Computed values

formula; system; method; remark; frozen-atom removal energy (to take neutral SiCl3 far away with every atom frozen) [eV]
H-passivated Si(100)-2×1 (one H on every dimer atom) after an uptake of 3.4 HCl/nm²; recoil ejection of SiCl3 from the surface, whole SiCl3 group kicked along the outward surface normal, 1 Si–Si bond to the surface, group's Si atom 1.19 Å below the topmost atom, 1.18 nm² cell, 0 K; HSE06 on r2SCAN geometries; the same calculation in r2SCAN missed its lab check on differences between elements' cohesive energies; 2.86